Calculated properties

crystal; symmetry; system; method; remark; result
Tl2HgSiSe4; I-42m; -; HSE06 with spin–orbit coupling; -; "undoped electrical conductivity over relaxation time along the a axis at 600 K 0.00011 ×10¹⁸ per Ω m s; undoped electrical conductivity over relaxation time along the a axis at 900 K 0.0064 ×10¹⁸ per Ω m s; intrinsic σ/τ along c at 600 K 0.00012 ×10¹⁸ per Ω m s; intrinsic σ/τ along c at 900 K 0.0085 ×10¹⁸ per Ω m s"
CaIn2Se4; Cccm; at 300 K; r2SCAN+rVV10; -; "phonon frequency at which cumulative κ_lat reaches 50% of the total 36 1/cm; phonon frequency at which cumulative κ_lat reaches 90% of the total 103 1/cm"
Ho6RhBi2; P-62m; -; r2SCAN+rVV10; without LO-TO splitting; top zone-centre optical mode 137 1/cm
Ga4Cr2O9; P-3c1; at 600 K; r2SCAN+U; -; "phonon thermal conductivity along the a axis 6.2 W/m·K; b-axis lattice thermal conductivity 6.2 W/m·K; κ_L along c 6.8 W/m·K"